Task: estimate the PBEsol result for AgSn [P-3m1] (on the lattice of AgAl) (remark: doubtful).
Answer: electrical resistivity at 300 K 4.3 micro-ohm cm